DFT results

Task: estimate the HSE06+D3 result for γ-InSe (R3m) (+4.5% shear strain between [1-100] and [0001]).
Answer: avg. NN distance r$_{NN}$ 2.637 Å, shortest In–X distance (X in the first shell) 2.636 Å and maximum distance from In to its first-shell neighbors 2.787 Å

Task: estimate the N12 result for InPS$_3$Se (P1).
Answer: bulk modulus B 16 GPa

Task: estimate the PET-OMat-S (machine-learned potential) result for ordered LaCuGe$_{0.5}$Sn$_{0.5}$ (P-6m2) (remark: without LO-TO splitting).
Answer: highest Γ-point phonon frequency 205 cm-1

Task: estimate the B3PW91 result for YSbV2O8 (P2).
Answer: computed smallest direct gap 4.058 eV

Q: What does r²SCAN give for AgZnZr (P-6m2)?
A: The cell volume per atom is 17.7 Å3/atom.

Q: What does HISS give for AlCeLaO$_6$Ti (R3)?
A: The largest local magnetic moment (spin contribution) is 0.951 μ_B.

Q: What does PET-OMat-S (machine-learned potential) give for Co$_2$In$_2$Ni (R3m) (in the unit cell of Co$_2$NiAl$_2$)?
A: The frequency of the lowest Γ-point optical mode (negative values denote imaginary frequencies) is 186.5 cm-1.

Task: estimate the HSE result for ordered Mg$_{0.75}$Hg$_{0.25}$S (Cmmm) (under +1.8% shear between [100] and [010]).
Answer: computed E$_{gap}$ 1.15 eV

Q: What does MS0 give for CoLuSi (P4/nmm)?
A: The DOS within ~0.2 eV of E$_F$ is 0.463 states/eV per atom.

Task: estimate the DFT-LDA result for AgCuInTe$_4$Tl (I-4).
Answer: formation energy -0.15 eV/atom

Q: What does HSE12s give for NbSi$_6$VW (Fmm2)?
A: The DOS within ~0.2 eV of E$_F$ is 0.262 states/eV per atom.

Task: estimate the r²SCAN result for BeHgCdS3 (Imm2).
Answer: formation energy -0.68 eV/atom

Q: What does r²SCAN give for C$_3$Sc$_2$Ti$_4$ (C2/m) (in the unit cell of Zr$_4$Sc$_2$C$_3$) (remark: without LO-TO splitting)?
A: The highest Γ-point phonon frequency is 524 cm-1.

Task: estimate the DFT-LDA result for In4PN2Sb (P-4m2) (remark: without LO-TO splitting).
Answer: highest Γ-point phonon frequency 459 cm-1

Q: What does GGA-PBEsol give for ordered In$_{0.25}$Al$_{0.75}$N (Pmm2) (remark: without LO-TO splitting)?
A: The highest Γ-point phonon frequency is 732 cm-1.

Task: estimate the SevenNet-l3i5 (machine-learned potential) result for ordered Mg$_{0.2}$Zn$_{0.8}$O (I4/m).
Answer: frequency of the lowest Γ-point optical mode (negative values denote imaginary frequencies) 133.9 cm-1

Q: What does TASK give for MgGeO$_3$ (magnesium metagermanate) (R32) (remark: doubtful)?
A: The harmonic average of the effective mass of holes over crystal directions is 2.798 m₀.

Task: estimate the vdW-DF-C09 result for AgAl$_3$Ti$_2$ (P3m1).
Answer: DOS within ~0.2 eV of E$_F$ 0.712 states/eV per atom

Q: What does r²SCAN give for YTi2Ge2 (I4/mmm) (remark: without LO-TO splitting)?
A: The highest Γ-point phonon frequency is 301 cm-1.

Q: What does r²SCAN give for Bi$_4$SbSc$_5$ (Immm)?
A: The frequency of the lowest Γ-point optical mode (negative values denote imaginary frequencies) is 46.58 cm-1.

Task: estimate the EV93 result for ordered Ba$_{0.5}$Sr$_{0.5}$Al$_2$O$_4$ (P-31m).
Answer: average electronic part of the relative permittivity 2.973, n$_{avg}$ (long-wavelength limit, mean over directions) 1.724 and Δn (n$_e$ − n$_o$) -0.033

Task: estimate the GGA-PBEsol result for ordered MgS$_{0.4}$Te$_{0.6}$ (I-4m2) (under +1.8% shear between [110] and [001]).
Answer: frequency of the lowest Γ-point optical mode (negative values denote imaginary frequencies) 39.00 cm-1, average electronic part of the relative permittivity 5.261 and n$_{avg}$ (long-wavelength limit, mean over directions) 2.294

Q: What does vdW-DF-cx give for C$_2$NVZr$_2$ (P-3m1)?
A: The computed E$_{gap}$ is 0.00 eV.

Q: What does HSE give for ordered Sn$_{0.25}$Ge$_{0.5}$Si$_{0.25}$S$_2$ (P-4)?
A: The computed E$_{gap}$ is 3.60 eV.